WB2 in R-3m / PET-OMat-S (machine-learned potential) (remark: without LO-TO splitting) / maximum zone-center phonon frequency (no LO-TO splitting) 889 cm^-1